First-principles data

* gaseous SiH2(iBu), name: dihydrido(isobutyl)silicon: ωB97M-V//ωB97X-D3(BJ) (remark: not checked against measurements) ionization energy without geometry relaxation 7.76 eV, AIE 6.63 eV, EA (vertical) 0.68 eV, negative-ion vertical detachment energy 1.79 eV
* gaseous GaMe2(GeH3), name: (germyl)dimethylgallium: CCSD(T)//ωB97X-D3(BJ) (remark: not checked against measurements) ionization energy without geometry relaxation 9.14 eV, AIE 8.22 eV, EA (adiabatic) 0.47 eV, negative-ion vertical detachment energy 1.25 eV
* gaseous PbMe, name: methyllead: ωB97M-V//ωB97X-D3(BJ) (remark: not checked against measurements) ionization energy without geometry relaxation 6.75 eV, AIE 6.73 eV, EA (vertical) 0.54 eV, EA (adiabatic) 0.57 eV, negative-ion vertical detachment energy 0.60 eV
* gaseous GeH2I2, name: diiodogermane: PBE0-D3(BJ)//ωB97X-D3(BJ) ionization energy without geometry relaxation 9.22 eV